DFT results

formula  space group  method  remark  ΔH$_{f}$ [eV/atom]
MnFrBr$_{3}$  #194  DFT-PBEsol  not the ground state  -1.3
BaSbAs  #156  rev-vdW-DF2  doubtful: it includes the strain energy of another functional's geometry  -0.7